compound; symmetry; system; theory; remark; result
Ru(0001)-p(2×2)-O (θ = 1/4, hcp sites); -; "surface Ru atom (bonded to O and 9 Ru, and to 2 C and W of the adsorbate; 0.9 Å below the adsorbate-free surface's top heavy atom) beside reacted W(CO)6 (split into C5O5W (on Ru) and CO (on Ru)), θ = 0.99 nm⁻²"; r2SCAN on r2SCAN+rVV10 geometries; other products may be lower; "Bader atomic charge q(Ru) in the electronic ground state 0.33 e; final-state partial charge on Ru from Bader analysis, including the charge of the core hole 0.01 e"
Ru single atom + 21.8° 5/7 tilt GB (N-N bonds) in free-standing h-BN monolayer; -; in its adsorbed configuration, reached from the upper face; r2SCAN+rVV10; -; "net Bader charge of Ru 0.21 e; Hirshfeld magnetic moment of Ru 1.83 μ_B; total magnetic moment 2 μ_B; minimum Ru–B distance 2.24 angstrom; minimum Ru–N distance 2.30 angstrom"
NbB2; #191; Ru_{i} migration; r2SCAN; -; "Bader atomic charge of ruthenium in the transition-state configuration -0.51 e; magnetic moment of Ru at the transition state 0.0 μ_B; V_rel (saddle point) 24.5 Å^3; closest Ru-B contact in the saddle-point configuration 2.04 angstrom; closest Ru-Nb contact in the saddle-point configuration 2.09 angstrom"
Mo2N; #141; Ru on the N site; r2SCAN; -; "Ru Bader charge -0.62 e; Ru site moment, m(Ru) 0.0 μ_B; V_rel 16.0 Å^3; minimum Ru-N distance 2.15 angstrom; minimum Ru-Mo distance 2.25 angstrom"
amorphous SiOCN with 11% H and one added Ru atom; -; total cell charge +2, mean over cells of the lowest-energy site; r2SCAN; the glass is a bond-switching model; "net Bader charge of Ru 0.87 e; total magnetic moment 1.3 μ_B"
W; #223; Ru_{i} migration; r2SCAN; -; "Bader atomic charge of ruthenium in the transition-state configuration -1.01 e; magnetic moment of Ru at the transition state 0.0 μ_B; V_rel (saddle point) 21.1 Å^3; closest Ru-W contact in the saddle-point configuration 2.18 angstrom"
bare Ir(111); -; "Ru atom (in C14H17Ru; bonded to 10 C) of the adsorbed product of the step Ru(EtCp)2 → C14H17Ru* + H* (Ru(EtCp)2 dissociates at a C-H bond of an ethyl's CH3), coverage 0.98 per nm²"; r2SCAN on r2SCAN+rVV10 geometries; "the product may have lower forms; a charge-transfer final state, so the main line may lie higher"; "final-state partial charge on Ru from Bader analysis, including the charge of the core hole 0.35 e; adsorbate Bader electron gain in the core-hole state (overstates charge transfer) 0.71"
an extra Ru atom in amorphous AlN; -; charge +1, mean over cells' lowest sites; r2SCAN; a learned potential made the glass; "net Bader charge of Ru -0.06 e; total magnetic moment 1.7 μ_B"
Ru adatom on free-standing O-doped 1H-WS2 monolayer (one upper-face S replaced by O); -; adsorption site on approach from below; r2SCAN+rVV10; -; "net Bader charge of Ru 0.38 e; Hirshfeld magnetic moment of Ru 1.39 μ_B; total magnetic moment 2 μ_B; minimum Ru–S distance 2.25 angstrom; minimum Ru–W distance 2.71 angstrom"
WC; #187; vacancy-mediated Ru diffusion, on the C sublattice, in a pair with one C vacancy; r2SCAN; -; "Bader atomic charge of ruthenium in the transition-state configuration -0.84 e; magnetic moment of Ru at the transition state 0.01 μ_B; V_rel (saddle point) 15.0 Å^3; closest Ru-C contact in the saddle-point configuration 2.19 angstrom; closest Ru-W contact in the saddle-point configuration 2.29 angstrom"
clean RuAl(110); -; "surface Ru atom (bonded to 6 Al and 4 Ru, and to 2 C of the adsorbate; 0.2 Å above the adsorbate-free surface's top heavy atom; one of 2 alike) beside intact adsorbed Cr(CO)6, θ = 1.00 nm⁻²"; r2SCAN on r2SCAN+rVV10 geometries; at best metastable, as a reacted form is lower; "Bader atomic charge q(Ru) in the electronic ground state -1.04 e; final-state partial charge on Ru from Bader analysis, including the charge of the core hole -1.01 e"
HfB2; P6/mmm; Ru migration by the vacancy mechanism, on Hf's site, paired with a vacancy of Hf; r2SCAN; -; "Bader atomic charge of ruthenium in the transition-state configuration -0.11 e; magnetic moment of Ru at the transition state 0.0 μ_B; V_rel (saddle point) 1.2 Å^3; closest Ru-B contact in the saddle-point configuration 2.26 angstrom; closest Ru-Hf contact in the saddle-point configuration 2.58 angstrom"
an extra Ru atom in amorphous HfO2; -; charge +2, mean over cells' lowest sites; r2SCAN; a learned potential made the glass; "net Bader charge of Ru 1.09 e; total magnetic moment 0 μ_B"
Ru adatom on free-standing O-doped 1H-TaS2 monolayer (one upper-face S replaced by O); -; in its adsorbed configuration, reached from the upper face; rev-vdW-DF2; -; "net Bader charge of Ru 0.17 e; Hirshfeld magnetic moment of Ru 0.00 μ_B; total magnetic moment 0 μ_B; minimum Ru–O distance 1.99 angstrom; minimum Ru–S distance 2.25 angstrom; minimum Ru–Ta distance 2.57 angstrom"
Ru_Ta substitutional defect in amorphous Ir45Ta55; -; site average; r2SCAN; a learned potential made the glass; "net Bader charge of Ru -0.71 e; volume enclosed by the zero-flux surfaces around Ru 16.4 Å^3; magnetic moment of the ruthenium atom, m(Ru) 0.0 μ_B; NN distance around Ru 2.58 angstrom"
single interstitial Ru atom in a-TaB2; -; initial guess: largest voids, structure relaxed, mean across sites; r2SCAN; a learned potential made the glass; "electrons lost by Ru at the lowest-barrier hop's transition state (Bader analysis) -0.51 e; volume enclosed by the zero-flux surfaces around Ru at the lowest-barrier hop's saddle point 15.2 Å^3; magnetic moment of Ru at the saddle point of the lowest-barrier hop 0.0 μ_B; NN distance of Ru (saddle point, lowest-barrier hop) 2.05 angstrom"
CoSi2; #225; vacancy-mediated Ru diffusion, on the Co sublattice, in a pair with one Co vacancy; r2SCAN; -; "net atomic charge of Ru from Bader analysis, lowest-energy state -1.29 e; μ(Ru) in the lowest-energy state 0.0 μ_B; ΔV_rel (ground state) 1.5 Å^3; shortest Ru–Si interatomic distance in the most stable configuration 2.33 angstrom"
an extra Ru atom in phosphosilicate glass with one P to eight Si; -; charge 0, mean over cells; r2SCAN; the glass is a bond-switching model; "Bader charge on the ruthenium (Ru) atom before migration 0.62 e; initial-state total magnetic moment for migration 2 μ_B; distance between Ru and the closest neighboring atom in the initial configuration for migration 1.94 angstrom; network deformation energy of the glass in the initial configuration of the diffusion hop 5.34 eV"
single interstitial Ru atom in a-Al2SiO5; -; 0 charge state, average over supercells; r2SCAN; "a learned potential made the glass; an electronic state is unsure"; "atoms-in-molecules charge of Ru at the migration TS -0.04 e; net spin moment at the transition state of migration 1 μ_B; distance between Ru and the closest neighboring atom in the activated state of migration 2.11 angstrom; elastic strain energy of the glass network at the migration transition state 1.91 eV"
amorphous SiO2 between Ru(0001) electrodes with 1.1 more O per nm²; -; "Ru atom (bonded to 1 Si at 2.34 Å and 9 Ru at 2.54 to 2.74 Å; in the electrode's outer plane) in a stack"; r2SCAN; one small model of the interface; net atomic charge of Ru from Bader analysis of the ground state -0.26 e
adsorbate-free Pt(111); -; "Ru atom (in C10H9Ru; bonded to 10 C, and to Pt of the surface) of the adsorbed product of the step RuCp2 → C10H9Ru* + H* (RuCp2 dissociates at a C-H bond of a ring), θ = 0.94 nm⁻²"; r2SCAN on r2SCAN+rVV10 geometries; "the program warned about the relaxation's electronic state; the product may have lower forms"; "Bader atomic charge q(Ru) in the electronic ground state 0.66 e; final-state partial charge on Ru from Bader analysis, including the charge of the core hole 0.38 e; adsorbate Bader electron gain in the core-hole state (overstates charge transfer) 0.82"
clean RuO2(110); -; "surface Ru atom (bonded to 5 O; 1.4 Å below the surface's top heavy atom; one of 6 alike)"; r2SCAN on r2SCAN+rVV10 geometries; -; "Bader atomic charge q(Ru) in the electronic ground state 1.58 e; final-state partial charge on Ru from Bader analysis, including the charge of the core hole 1.18 e"
single Ru atom on freestanding graphene with a divacancy whose 4 edge carbons each bind a single H; -; at its landing site; r2SCAN+rVV10; -; "net Bader charge of Ru 0.40 e; Hirshfeld magnetic moment of Ru 0.00 μ_B; total magnetic moment 0 μ_B; minimum Ru–C distance 2.06 angstrom"
one ruthenium atom on an unsupported, defect-free monolayer of 1T-HfS2; -; at its landing site; r2SCAN+rVV10; -; "net Bader charge of Ru 0.24 e; Hirshfeld magnetic moment of Ru 1.58 μ_B; total magnetic moment 2 μ_B; minimum Ru–S distance 2.32 angstrom; minimum Ru–Hf distance 2.89 angstrom"
TiAl3; #139; Ru on the Al site, energetically preferred site among the inequivalent ones; r2SCAN; -; "Ru Bader charge -2.77 e; Ru site moment, m(Ru) 0.0 μ_B; V_rel -2.4 Å^3; minimum Ru-Al distance 2.68 angstrom; minimum Ru-Ti distance 2.80 angstrom"
single interstitial Ru atom in a-LaAlO3; -; total cell charge +1, mean over cells of the lowest-energy site; r2SCAN; a learned potential made the glass; "net Bader charge of Ru 0.59 e; total magnetic moment 1 μ_B"
Ta2AlC; P63/mmc; Ru on C's site; r2SCAN; -; "Ru Bader charge -1.05 e; Ru site moment, m(Ru) 0.0 μ_B; V_rel 16.0 Å^3; minimum Ru-C distance 2.30 angstrom; minimum Ru-Ta distance 2.32 angstrom"
single interstitial Ru atom in a-Ru50Ti50; -; initial guess: largest voids, structure relaxed, mean across sites; r2SCAN; a learned potential made the glass; "electrons lost by Ru at the lowest-barrier hop's transition state (Bader analysis) -1.16 e; volume enclosed by the zero-flux surfaces around Ru at the lowest-barrier hop's saddle point 20.2 Å^3; magnetic moment of Ru at the saddle point of the lowest-barrier hop 0.0 μ_B; NN distance of Ru (saddle point, lowest-barrier hop) 2.34 angstrom"
Mo; #229; vacancy-mediated Ru diffusion, on the Mo sublattice, in a pair with one Mo vacancy; r2SCAN; -; "net atomic charge of Ru from Bader analysis, lowest-energy state -0.82 e; μ(Ru) in the lowest-energy state 0.0 μ_B; ΔV_rel (ground state) -8.1 Å^3; shortest Ru–Mo interatomic distance in the most stable configuration 2.69 angstrom"